Simulation summary

| Formula | Space group | Theory | Lowest optical phonon at the zone centre (negative if imaginary) [cm⁻¹] |
|---|---|---|---|
| Zr$_4$Al | I4/m, #87 | SevenNet-0 (machine-learned potential) | 87.58 |